Calculated properties

We ran LDA on CdAg2Sn (space group Fm-3m) and found that its DOS within ~0.2 eV of EF is 0.315 states/eV per atom and its average vF is 10.97 10⁵ m/s.

We ran LDA on Ge₅C₃ (space group P4̄3m) (lattice fixed to that of Si₅C₃) and found that its DOS within ~0.2 eV of EF is 0.041 states/eV per atom, its G_VRH is 125.0 GPa, its Young's modulus E in the Hill approximation is 318.6 GPa, its stiffness matrix element C11 is 354.3 GPa, its stiffness matrix element C12 is 175.8 GPa and its stiffness matrix element C44 is 156.6 GPa.